Relaxed structures from a DFT study of Ga on Al's site next to Si on Al's site in Al2O3 (R-3c)

They can include metastable forms and reference structures, such as a clean host or a free molecule. Learned potentials proposed many of the starting structures, and made any amorphous part.

A periodic cell (Al74GaO114Si, charge +1), relaxed in HSE06:
190
Lattice="4.7529 10.9763 -4.3267 7.1293 -9.6043 -4.3267 -11.8822 -1.372 -4.3267" pbc="T T T"
O -0.73 -1.484 -11.895
O 1.648 0.114 -11.899
O -0.92 1.374 -11.896
Al 0 -0.003 -11.061
Al 0.001 -2.746 -10.575
Al -2.382 1.369 -10.579
Al 2.382 1.37 -10.579
O -1.65 -5.375 -9.74
O -3.832 -4.117 -9.739
O 0.926 -4.118 -9.735
O -1.648 -2.854 -9.736
O 3.106 -2.857 -9.735
O -4.022 -1.258 -9.736
O 0.729 -1.258 -9.735
O 5.483 -1.263 -9.735
O -1.449 0.014 -9.718
O 3.298 -0.001 -9.737
O -4.026 1.261 -9.734
O 0.731 1.261 -9.73
O 5.477 1.262 -9.735
O -1.651 2.853 -9.729
O 3.087 2.855 -9.719
O -3.831 4.113 -9.733
O 0.917 4.12 -9.728
O -1.64 5.364 -9.715
Al -4.755 -5.484 -8.891
Al 0.001 -5.485 -8.892
Al -2.374 -1.372 -8.895
Al 2.38 -1.373 -8.897
Al 7.128 -1.372 -8.892
Al -4.757 2.741 -8.895
Al -0.001 2.743 -8.947
Al 4.751 2.746 -8.895
Al -2.378 6.858 -8.892
Al -4.752 -8.229 -8.408
Al -2.376 -4.115 -8.415
Al 2.377 -4.115 -8.412
Al -4.752 -0.002 -8.414
Al 0.011 -0.007 -8.416
Al 4.752 0.002 -8.413
Al 9.504 -0.001 -8.41
Al -2.39 4.112 -8.416
Al 2.377 4.129 -8.416
Al -4.755 8.232 -8.411
O -0.922 -9.603 -7.57
O -3.105 -8.343 -7.569
O -0.727 -6.75 -7.571
O -5.482 -6.749 -7.565
O -3.299 -5.487 -7.57
O 1.459 -5.488 -7.573
O -5.484 -4.23 -7.568
O -0.728 -4.228 -7.574
O 4.027 -4.226 -7.572
O -3.1 -2.631 -7.572
O 1.646 -2.629 -7.573
O 6.394 -2.626 -7.568
O -5.66 -1.381 -7.572
O -0.92 -1.361 -7.568
O 3.828 -1.37 -7.573
O 8.581 -1.375 -7.575
O -3.101 -0.109 -7.572
O 1.647 -0.102 -7.571
O 6.4 -0.11 -7.571
O -5.465 1.487 -7.564
O 4.02 1.488 -7.576
O 8.779 1.483 -7.569
O -3.287 2.744 -7.568
O 6.206 2.744 -7.572
O -5.477 4.004 -7.571
O 4.019 4.005 -7.574
O 8.778 4.004 -7.571
O -7.858 5.596 -7.572
O -3.098 5.594 -7.567
O 1.641 5.593 -7.568
O -5.674 6.859 -7.571
O -0.921 6.856 -7.571
O -3.104 8.119 -7.573
O -0.71 1.526 -7.54
O 1.402 2.749 -7.534
O -0.71 3.963 -7.529
Al -7.133 -6.86 -6.734
Al -2.375 -6.857 -6.735
Al 2.38 -6.859 -6.734
Al -4.747 -2.747 -6.731
Al -0.003 -2.744 -6.731
Al 4.746 -2.738 -6.726
Al 9.504 -2.743 -6.735
Al -7.106 1.39 -6.713
Al -2.393 1.363 -6.73
Al 2.389 1.366 -6.719
Al 7.128 1.372 -6.731
Al -4.752 5.49 -6.73
Al -0.001 5.506 -6.727
Al 4.752 5.487 -6.733
Al -2.375 9.603 -6.731
Al -4.754 -5.483 -6.252
Al -2.379 -1.376 -6.251
Al 2.37 -1.38 -6.255
Si -0.007 2.746 -6.311
Al 4.76 2.746 -6.255
Al 2.381 6.859 -6.251
Al 2.373 -9.606 -6.244
Al 0.002 -5.487 -6.249
Al 4.749 -5.479 -6.246
Al -7.114 -1.374 -6.24
Al 7.13 -1.369 -6.248
Al -9.507 2.749 -6.241
Al -4.747 2.754 -6.249
Al -2.379 6.863 -6.249
Al 7.125 6.855 -6.249
O 0.818 1.438 -5.493
O -1.551 2.664 -5.466
O 0.697 4.126 -5.467
O 3.106 -8.119 -5.412
O 0.919 -6.86 -5.41
O 5.67 -6.857 -5.41
O -1.652 -5.599 -5.409
O 3.104 -5.601 -5.414
O 7.853 -5.596 -5.402
O -8.778 -4.009 -5.408
O -4.024 -4.004 -5.408
O 0.726 -3.999 -5.409
O 5.479 -4.002 -5.406
O -6.206 -2.748 -5.405
O -1.456 -2.741 -5.409
O 3.294 -2.744 -5.408
O -8.78 -1.48 -5.418
O -4.023 -1.48 -5.406
O 0.722 -1.47 -5.412
O 5.48 -1.485 -5.409
O -6.389 0.116 -5.397
O -1.659 0.122 -5.41
O 3.099 0.112 -5.427
O -8.584 1.37 -5.413
O -3.803 1.393 -5.4
O 5.673 1.372 -5.409
O -6.396 2.636 -5.406
O 3.097 2.652 -5.436
O -4.01 4.227 -5.41
O 5.478 4.227 -5.407
O -1.446 5.488 -5.407
O 3.288 5.483 -5.412
O 0.728 6.715 -5.402
O 5.476 6.744 -5.409
O 3.101 8.341 -5.406
O 0.919 9.599 -5.407
Al 4.751 -8.232 -4.565
Al -2.377 -4.112 -4.569
Al 2.373 -4.117 -4.567
Al -9.506 0 -4.567
Al -4.748 0.002 -4.561
Al -0.022 0.001 -4.572
Al 4.766 -0.007 -4.57
Al -2.368 4.125 -4.564
Al 2.375 4.117 -4.572
Al 4.751 8.228 -4.565
Al 2.374 -6.862 -4.088
Al -4.754 -2.742 -4.087
Al -0.003 -2.742 -4.085
Al 4.75 -2.743 -4.084
Al -2.379 1.35 -4.066
Al -7.125 1.37 -4.079
Al -0.022 5.505 -4.064
Al 4.752 5.485 -4.086
Ga 2.403 1.38 -4.002
O 1.416 -0.036 -3.25
O -0.729 1.266 -3.253
O -3.087 2.854 -3.266
O 1.638 5.376 -3.269
O 1.648 -5.379 -3.246
O -0.926 -4.118 -3.246
O 3.831 -4.115 -3.242
O -3.11 -2.864 -3.239
O 1.645 -2.859 -3.244
O -5.48 -1.261 -3.242
O -0.743 -1.261 -3.247
O 4.021 -1.252 -3.25
O -3.3 -0.006 -3.24
O -5.473 1.262 -3.245
O 4.102 1.262 -3.223
O 1.615 2.905 -3.235
O -0.923 4.122 -3.249
O 3.827 4.109 -3.247
Al -2.383 -1.381 -2.398
Al 2.379 -1.388 -2.397
Al -0.02 2.75 -2.389
Al -0.011 -0.008 -1.915
O 0.919 -1.375 -1.079
O -1.653 -0.112 -1.079
O 0.727 1.484 -1.09

A periodic cell (Al74GaO114Si, charge -1), relaxed in HSE06:
190
Lattice="4.7529 10.9763 -4.3267 7.1293 -9.6043 -4.3267 -11.8822 -1.372 -4.3267" pbc="T T T"
O -0.723 -1.456 -11.906
O 1.672 0.119 -11.884
O -0.916 1.367 -11.905
Al 0.01 0.004 -11.055
Al -0.004 -2.741 -10.583
Al -2.355 1.368 -10.596
Al 2.371 1.388 -10.56
O -3.988 1.254 -9.797
O -1.626 2.861 -9.757
O -1.662 -5.357 -9.699
O -3.84 -4.106 -9.722
O 0.915 -4.115 -9.729
O -1.646 -2.855 -9.734
O 3.102 -2.854 -9.737
O -4.013 -1.269 -9.732
O 0.733 -1.26 -9.747
O 5.476 -1.252 -9.731
O -1.443 -0.003 -9.741
O 3.301 0.016 -9.748
O 0.728 1.259 -9.728
O 5.48 1.264 -9.721
O 3.107 2.853 -9.721
O -3.816 4.122 -9.738
O 0.93 4.115 -9.731
O -1.639 5.387 -9.737
Al -4.741 -5.496 -8.899
Al -0.001 -5.475 -8.872
Al -2.355 -1.381 -8.895
Al 2.376 -1.367 -8.906
Al 7.126 -1.368 -8.891
Al -4.672 2.734 -8.878
Al 0.005 2.745 -8.891
Al 4.752 2.744 -8.867
Al -2.377 6.875 -8.899
Al -4.753 -8.234 -8.411
Al -2.383 -4.118 -8.415
Al 2.375 -4.116 -8.411
Al -4.704 -0.034 -8.419
Al -0.002 0 -8.414
Al 4.754 0.001 -8.407
Al 9.506 -0.001 -8.414
Al 2.376 4.113 -8.407
Al -2.335 4.157 -8.414
Al -4.749 8.227 -8.415
O -0.867 -9.534 -7.591
O -5.478 -6.751 -7.574
O -0.694 -6.831 -7.591
O -3.284 -5.504 -7.567
O -0.733 -4.252 -7.558
O -5.463 -4.244 -7.572
O 4.021 -4.23 -7.574
O -3.105 -2.641 -7.566
O 1.642 -2.635 -7.578
O 6.369 -2.611 -7.58
O -0.9 -1.39 -7.58
O 3.824 -1.377 -7.591
O 8.578 -1.367 -7.571
O -3.044 -0.144 -7.581
O 1.642 -0.114 -7.592
O 6.402 -0.103 -7.567
O -5.049 1.489 -7.582
O -0.72 1.486 -7.571
O 4.028 1.484 -7.562
O 8.783 1.479 -7.592
O 1.462 2.739 -7.567
O 6.206 2.747 -7.562
O -3.176 2.836 -7.556
O -0.694 4.021 -7.58
O 4.023 4.001 -7.562
O 8.786 4 -7.591
O -3.1 5.624 -7.572
O 1.648 5.609 -7.591
O -7.86 5.668 -7.581
O -5.667 6.863 -7.566
O -0.922 6.864 -7.574
O -3.098 8.14 -7.567
O -3.129 -8.359 -7.529
O 1.455 -5.46 -7.529
O -5.681 -1.362 -7.546
O -5.487 3.993 -7.546
Ga -7.13 1.372 -7.359
Al -7.124 -6.874 -6.731
Al -2.363 -6.879 -6.733
Al 2.353 -6.863 -6.733
Al -0.003 -2.756 -6.729
Al 9.493 -2.764 -6.747
Al -4.765 -2.744 -6.727
Al 4.738 -2.742 -6.731
Al -2.388 1.392 -6.747
Al 2.379 1.359 -6.729
Al 7.138 1.381 -6.729
Al -4.748 5.478 -6.727
Al 0.008 5.499 -6.731
Al 4.74 5.491 -6.729
Al -2.368 9.626 -6.733
Al -4.741 -5.492 -6.255
Al 4.742 -5.498 -6.255
Al -2.373 -1.371 -6.257
Al 2.362 -1.389 -6.269
Al -2.38 6.873 -6.255
Al 2.368 6.881 -6.269
Al 2.365 -9.617 -6.234
Al 0.016 -5.492 -6.234
Al 7.124 -1.373 -6.249
Al -7.143 -1.331 -6.222
Al -9.464 2.735 -6.223
Al -4.783 2.711 -6.223
Al 0.002 2.748 -6.249
Al 4.752 2.744 -6.198
Al 7.131 6.856 -6.249
O 3.079 0.082 -5.47
O 3.283 5.524 -5.47
O 3.087 -8.125 -5.422
O 0.917 -6.863 -5.394
O 5.672 -6.863 -5.41
O -1.637 -5.612 -5.422
O 3.098 -5.608 -5.404
O 7.865 -5.609 -5.398
O -8.784 -4.017 -5.395
O -4.023 -4.004 -5.41
O 0.725 -4.005 -5.401
O 5.484 -4.019 -5.411
O 3.29 -2.767 -5.431
O -6.205 -2.733 -5.398
O -1.458 -2.749 -5.42
O -8.789 -1.504 -5.372
O -4.021 -1.48 -5.402
O 0.718 -1.494 -5.414
O 5.477 -1.502 -5.411
O -1.65 0.108 -5.407
O 5.676 1.35 -5.386
O -3.809 1.373 -5.372
O 0.907 1.365 -5.405
O -1.636 2.634 -5.395
O 3.083 2.641 -5.386
O -4.037 4.225 -5.398
O 0.713 4.239 -5.411
O 5.498 4.241 -5.386
O -1.471 5.492 -5.411
O 0.711 6.766 -5.431
O 5.481 6.764 -5.405
O 3.099 8.356 -5.414
O 0.921 9.606 -5.401
O -6.418 0.076 -5.244
O -8.608 1.403 -5.244
O -6.363 2.636 -5.244
Al 4.748 -8.235 -4.579
Al -2.372 -4.119 -4.579
Al 2.374 -4.121 -4.565
Al 4.703 -0.066 -4.551
Al -0.019 -0.014 -4.568
Al -2.39 4.109 -4.573
Al 2.344 4.191 -4.551
Al 4.75 8.255 -4.568
Al -9.517 -0.007 -4.545
Al -4.742 -0.006 -4.545
Si -7.13 1.372 -4.252
Al 2.374 -6.86 -4.08
Al 4.767 -2.801 -4.087
Al -4.753 -2.743 -4.085
Al 0 -2.743 -4.087
Al 2.322 1.346 -4.092
Al -2.375 1.378 -4.089
Al -0.057 5.504 -4.087
Al 4.757 5.547 -4.092
O 3.828 -4.155 -3.253
O -0.92 -4.11 -3.265
O -3.104 -2.849 -3.251
O -0.755 -1.27 -3.253
O 1.397 -0.037 -3.255
O 3.814 0.883 -3.255
O -5.569 1.272 -3.265
O 3.61 4.487 -3.255
O 1.64 -5.38 -3.24
O 1.647 -2.864 -3.244
O 4.044 -1.413 -3.23
O -5.456 -1.275 -3.202
O -3.317 0.016 -3.231
O -0.735 1.265 -3.239
O -3.125 2.851 -3.241
O 1.661 2.856 -3.219
O -0.945 4.108 -3.246
O 1.507 5.436 -3.23
Al -2.386 -1.365 -2.402
Al 2.399 -1.373 -2.42
Al 0.006 2.753 -2.4
Al -0.001 -0.004 -1.93
O 0.918 -1.37 -1.08
O -1.652 -0.107 -1.093
O 0.729 1.478 -1.075

A periodic cell (Al74GaO114Si, charge +1), relaxed in DD-r2SCAN (32.2% exact exchange):
190
Lattice="4.7188 10.8976 -4.2966 7.0782 -9.5354 -4.2966 -11.797 -1.3622 -4.2966" pbc="T T T"
O -0.725 -1.473 -11.812
O 1.636 0.112 -11.817
O -0.912 1.364 -11.813
Al 0 -0.003 -10.984
Al 0.001 -2.727 -10.503
Al -2.365 1.359 -10.507
Al 2.365 1.359 -10.507
O -1.638 -5.338 -9.672
O -3.805 -4.088 -9.671
O 0.918 -4.089 -9.668
O -1.635 -2.833 -9.668
O 3.084 -2.836 -9.667
O -3.993 -1.25 -9.669
O 5.444 -1.255 -9.668
O 0.724 -1.25 -9.667
O -1.44 0.014 -9.65
O 3.274 -0.002 -9.669
O -3.997 1.252 -9.666
O 0.726 1.253 -9.662
O 5.439 1.253 -9.668
O -1.638 2.832 -9.661
O 3.066 2.833 -9.651
O -3.804 4.083 -9.665
O 0.91 4.09 -9.66
O -1.628 5.326 -9.648
Al -0.001 2.724 -8.883
Al -4.721 -5.445 -8.829
Al 0.001 -5.446 -8.83
Al -2.357 -1.363 -8.832
Al 2.363 -1.363 -8.834
Al 7.077 -1.363 -8.829
Al -4.722 2.721 -8.832
Al 4.717 2.726 -8.833
Al -2.361 6.809 -8.829
Al -4.718 -8.171 -8.351
Al -2.359 -4.086 -8.358
Al 2.36 -4.085 -8.354
Al -4.718 -0.002 -8.356
Al 0.01 -0.007 -8.358
Al 4.719 0.001 -8.356
Al 9.436 -0.001 -8.353
Al -2.372 4.083 -8.358
Al 2.36 4.099 -8.358
Al -4.721 8.172 -8.354
O -0.914 -9.534 -7.517
O -3.083 -8.283 -7.516
O -5.443 -6.702 -7.512
O -0.722 -6.703 -7.518
O -3.274 -5.448 -7.518
O 1.449 -5.449 -7.52
O -5.445 -4.199 -7.515
O -0.723 -4.197 -7.521
O 3.998 -4.195 -7.519
O -3.078 -2.613 -7.519
O 1.634 -2.611 -7.52
O 6.348 -2.608 -7.516
O -5.619 -1.371 -7.52
O -0.912 -1.352 -7.515
O 3.802 -1.36 -7.52
O 8.52 -1.366 -7.523
O -3.079 -0.108 -7.52
O 1.634 -0.101 -7.518
O 6.354 -0.109 -7.519
O -5.427 1.476 -7.511
O -0.704 1.514 -7.485
O 3.991 1.476 -7.523
O 8.716 1.472 -7.516
O -3.262 2.724 -7.515
O 1.393 2.729 -7.481
O 6.163 2.724 -7.52
O -0.705 3.935 -7.476
O -5.438 3.975 -7.518
O 3.99 3.977 -7.522
O 8.715 3.976 -7.519
O -7.802 5.555 -7.52
O -3.076 5.553 -7.515
O 1.629 5.551 -7.515
O -5.633 6.81 -7.518
O -0.914 6.807 -7.519
O -3.082 8.061 -7.521
Al -7.082 -6.811 -6.686
Al -2.357 -6.808 -6.687
Al 2.363 -6.81 -6.686
Al -4.713 -2.727 -6.684
Al -0.003 -2.724 -6.684
Al 4.713 -2.719 -6.678
Al 9.436 -2.724 -6.688
Al -7.056 1.379 -6.666
Al -2.376 1.353 -6.683
Al 2.373 1.356 -6.673
Al 7.077 1.361 -6.684
Al 4.718 5.448 -6.685
Al -4.718 5.451 -6.683
Al -0.001 5.467 -6.68
Al -2.358 9.534 -6.683
Si -0.007 2.726 -6.265
Al 2.356 -9.537 -6.202
Al -4.72 -5.444 -6.209
Al 0.002 -5.447 -6.206
Al 4.716 -5.44 -6.203
Al -7.063 -1.363 -6.198
Al -2.362 -1.366 -6.208
Al 2.353 -1.37 -6.212
Al 7.079 -1.359 -6.205
Al -9.44 2.729 -6.199
Al -4.713 2.734 -6.206
Al 4.725 2.727 -6.213
Al -2.362 6.814 -6.206
Al 2.364 6.81 -6.208
Al 7.074 6.806 -6.207
O 0.813 1.429 -5.451
O 3.085 -8.062 -5.374
O 0.912 -6.811 -5.372
O 5.629 -6.809 -5.372
O -1.64 -5.559 -5.371
O 3.082 -5.56 -5.376
O 7.797 -5.555 -5.365
O -8.714 -3.98 -5.37
O -3.995 -3.976 -5.37
O 0.721 -3.971 -5.372
O 5.44 -3.974 -5.369
O -6.163 -2.729 -5.368
O -1.447 -2.721 -5.371
O 3.27 -2.724 -5.37
O -8.717 -1.469 -5.38
O -3.994 -1.469 -5.368
O 0.717 -1.459 -5.374
O 5.441 -1.474 -5.371
O -6.343 0.115 -5.36
O -1.647 0.121 -5.373
O 3.076 0.111 -5.387
O -8.523 1.36 -5.375
O -3.776 1.383 -5.362
O 5.631 1.362 -5.371
O -6.349 2.617 -5.369
O -1.539 2.645 -5.427
O 3.075 2.632 -5.397
O 0.692 4.096 -5.427
O -3.981 4.195 -5.372
O 5.439 4.196 -5.37
O -1.436 5.448 -5.37
O 3.264 5.443 -5.374
O 0.723 6.668 -5.365
O 5.437 6.696 -5.371
O 3.08 8.28 -5.369
O 0.912 9.53 -5.37
Al 4.717 -8.173 -4.533
Al -2.36 -4.083 -4.537
Al 2.356 -4.087 -4.535
Al -9.438 0 -4.534
Al -4.714 0.002 -4.529
Al -0.021 0 -4.539
Al 4.731 -0.007 -4.537
Al -2.351 4.096 -4.532
Al 2.358 4.088 -4.539
Al 4.717 8.169 -4.533
Al 2.358 -6.812 -4.061
Al -4.72 -2.723 -4.06
Al -0.003 -2.723 -4.057
Al 4.716 -2.724 -4.056
Al -7.074 1.36 -4.052
Al 4.719 5.446 -4.058
Al -2.362 1.34 -4.039
Ga 2.384 1.37 -3.979
Al -0.022 5.465 -4.037
O 1.636 -5.341 -3.224
O -0.918 -4.089 -3.224
O 3.805 -4.086 -3.219
O -3.088 -2.843 -3.217
O 1.633 -2.838 -3.222
O -5.441 -1.253 -3.22
O -0.738 -1.253 -3.225
O 3.991 -1.244 -3.227
O -3.275 -0.006 -3.218
O 1.408 -0.034 -3.228
O -5.434 1.254 -3.223
O -0.724 1.257 -3.23
O 4.068 1.254 -3.201
O -3.065 2.833 -3.243
O 1.604 2.881 -3.213
O -0.915 4.092 -3.226
O 3.801 4.08 -3.225
O 1.626 5.338 -3.246
Al -2.366 -1.371 -2.381
Al 2.361 -1.377 -2.38
Al -0.019 2.73 -2.372
Al -0.011 -0.008 -1.902
O 0.912 -1.366 -1.072
O -1.641 -0.11 -1.072
O 0.722 1.472 -1.082

A periodic cell (Al74GaO114Si, charge -1), relaxed in DD-r2SCAN (32.2% exact exchange):
190
Lattice="4.7188 10.8976 -4.2966 7.0782 -9.5354 -4.2966 -11.797 -1.3622 -4.2966" pbc="T T T"
O -0.718 -1.445 -11.82
O 1.659 0.118 -11.798
O -0.909 1.358 -11.818
Al 0.01 0.004 -10.974
Al -0.003 -2.721 -10.507
Al -2.338 1.359 -10.519
Al 2.354 1.378 -10.485
O 0.908 -4.085 -9.658
O -1.634 -2.833 -9.662
O 3.08 -2.833 -9.666
O -3.983 -1.261 -9.66
O 0.728 -1.251 -9.675
O 5.437 -1.243 -9.66
O -1.433 -0.002 -9.67
O 3.277 0.016 -9.677
O -3.959 1.246 -9.722
O 0.724 1.251 -9.657
O 5.441 1.256 -9.65
O -1.614 2.84 -9.685
O 3.086 2.832 -9.65
O -3.789 4.092 -9.666
O 0.923 4.086 -9.66
O -1.626 5.349 -9.666
O -1.65 -5.318 -9.626
O -3.814 -4.076 -9.65
Al -4.707 -5.456 -8.833
Al -0.001 -5.437 -8.808
Al -2.338 -1.371 -8.828
Al 2.359 -1.357 -8.839
Al 7.074 -1.358 -8.825
Al -4.64 2.715 -8.81
Al 0.005 2.725 -8.825
Al 4.718 2.724 -8.8
Al -2.36 6.825 -8.833
Al -4.719 -8.174 -8.35
Al -2.366 -4.088 -8.353
Al 2.358 -4.087 -8.35
Al -4.669 -0.033 -8.356
Al -0.001 0 -8.352
Al 9.438 -0.001 -8.352
Al -2.318 4.127 -8.352
Al -4.715 8.168 -8.353
Al 4.72 0.002 -8.345
Al 2.36 4.084 -8.345
O -0.86 -9.465 -7.536
O -3.106 -8.298 -7.475
O -0.689 -6.784 -7.536
O -5.439 -6.703 -7.517
O -3.26 -5.464 -7.511
O 1.445 -5.422 -7.475
O -5.424 -4.213 -7.516
O -0.728 -4.221 -7.501
O 3.992 -4.199 -7.517
O -3.083 -2.622 -7.509
O 1.63 -2.617 -7.521
O 6.323 -2.593 -7.523
O -5.64 -1.352 -7.49
O -0.893 -1.381 -7.523
O 3.797 -1.367 -7.533
O 8.517 -1.356 -7.514
O -3.021 -0.142 -7.525
O 1.631 -0.113 -7.535
O 6.356 -0.102 -7.511
O -5.011 1.476 -7.52
O -0.715 1.475 -7.514
O 3.999 1.472 -7.506
O 8.719 1.468 -7.535
O 1.452 2.719 -7.511
O 6.162 2.727 -7.506
O -3.151 2.816 -7.499
O -5.447 3.965 -7.49
O -0.689 3.993 -7.523
O 3.994 3.973 -7.506
O 8.722 3.972 -7.533
O -7.805 5.628 -7.525
O -3.078 5.582 -7.516
O 1.636 5.568 -7.533
O -5.626 6.814 -7.509
O -0.914 6.815 -7.517
O -3.076 8.082 -7.511
Ga -7.079 1.362 -7.309
Al -7.073 -6.824 -6.679
Al -2.346 -6.829 -6.682
Al 2.336 -6.814 -6.682
Al -4.73 -2.724 -6.676
Al -0.002 -2.736 -6.677
Al 4.705 -2.723 -6.679
Al 9.425 -2.743 -6.694
Al -2.369 1.382 -6.694
Al 2.362 1.35 -6.677
Al 7.086 1.371 -6.677
Al -4.714 5.438 -6.676
Al 0.008 5.459 -6.679
Al 4.707 5.451 -6.677
Al -2.351 9.557 -6.682
Al 2.347 -9.548 -6.189
Al -4.707 -5.453 -6.208
Al 0.016 -5.453 -6.189
Al 4.709 -5.458 -6.208
Al -2.355 -1.362 -6.21
Al 2.345 -1.379 -6.222
Al 7.073 -1.362 -6.202
Al -7.093 -1.324 -6.176
Al -9.398 2.718 -6.176
Al -4.745 2.692 -6.176
Al 0.002 2.728 -6.202
Al 4.718 2.724 -6.15
Al -2.363 6.824 -6.208
Al 2.351 6.831 -6.222
Al 7.08 6.806 -6.202
O 3.066 -8.067 -5.38
O 0.91 -6.814 -5.354
O 5.631 -6.814 -5.369
O -1.625 -5.571 -5.38
O 3.076 -5.567 -5.363
O 7.808 -5.568 -5.356
O -8.721 -3.989 -5.353
O -3.994 -3.976 -5.369
O 0.721 -3.977 -5.36
O 5.445 -3.991 -5.369
O -6.161 -2.714 -5.356
O -1.448 -2.73 -5.378
O 3.266 -2.747 -5.388
O -3.992 -1.469 -5.361
O 0.714 -1.483 -5.373
O 5.438 -1.49 -5.369
O -1.637 0.106 -5.365
O 3.058 0.08 -5.426
O 0.899 1.355 -5.364
O -1.623 2.616 -5.353
O -4.007 4.195 -5.356
O 0.709 4.208 -5.369
O -1.461 5.452 -5.369
O 3.259 5.484 -5.426
O 0.707 6.718 -5.388
O 5.442 6.716 -5.364
O 3.077 8.296 -5.373
O 0.914 9.537 -5.36
O -8.726 -1.495 -5.33
O 5.636 1.338 -5.347
O -3.781 1.363 -5.33
O 3.059 2.622 -5.347
O 5.46 4.212 -5.347
O -6.373 0.076 -5.208
O -8.545 1.394 -5.208
O -6.318 2.616 -5.208
Al 4.713 -8.176 -4.542
Al -2.355 -4.09 -4.542
Al 2.357 -4.092 -4.528
Al 4.67 -0.064 -4.513
Al -9.448 -0.007 -4.511
Al -4.708 -0.006 -4.511
Al -0.019 -0.014 -4.532
Al -2.372 4.079 -4.536
Al 2.327 4.16 -4.513
Al 4.715 8.196 -4.532
Si -7.079 1.362 -4.219
Al 4.732 -2.781 -4.056
Al -4.719 -2.724 -4.053
Al 0 -2.724 -4.055
Al 2.306 1.335 -4.059
Al -2.358 1.368 -4.057
Al -0.056 5.464 -4.056
Al 4.722 5.508 -4.059
Al 2.356 -6.811 -4.049
O 1.628 -5.342 -3.214
O -0.913 -4.081 -3.238
O 3.802 -4.125 -3.227
O -3.082 -2.828 -3.225
O 1.634 -2.843 -3.218
O 4.014 -1.404 -3.202
O -5.418 -1.265 -3.179
O -0.75 -1.262 -3.226
O -3.292 0.016 -3.205
O 1.387 -0.038 -3.228
O 3.784 0.877 -3.223
O -5.53 1.264 -3.239
O -0.73 1.256 -3.213
O -3.102 2.83 -3.214
O 1.649 2.835 -3.193
O -0.937 4.079 -3.219
O 3.585 4.457 -3.223
O 1.495 5.398 -3.202
Al -2.369 -1.355 -2.381
Al 2.381 -1.364 -2.397
Al 0.006 2.734 -2.379
Al -0.002 -0.004 -1.913
O 0.91 -1.361 -1.069
O -1.64 -0.106 -1.081
O 0.724 1.467 -1.065
